Within r2SCAN+SOC, the (0 1 0) surface plane of NbW3Mo6 (P2_1/m, No. 11) (8.9 Å film) is found to have a workfunction of 4.65 eV. Within AM05, SnGe7Si4 (Pm, No. 6) is found to have a calculated occupied-unoccupied gap of 0.000 eV.